First-principles data

monoclinic Cs1 N1 O2 in Cm / PBEsol+D3(BJ) / lowest ω<sub>opt</sub>(Γ) (< 0 if imaginary): 54.22 cm-1
trigonal Hf1 Pt4 Se9 Te1 in P3m1, +2.4% biaxial strain parallel to (0001), zero out-of-plane strain / r2SCAN+D3(BJ) / lowest ω<sub>opt</sub>(Γ) (< 0 if imaginary): 13.65 cm-1
orthorhombic Ga9 Mo2 Ti1 in Fmmm / PBEsol / lowest ω<sub>opt</sub>(Γ) (< 0 if imaginary): 39.25 cm-1
trigonal Cd3 Hg3 Se5 Te1 in P3m1 / PET-OMat-S (machine-learned potential) / lowest ω<sub>opt</sub>(Γ) (< 0 if imaginary): 15.56 cm-1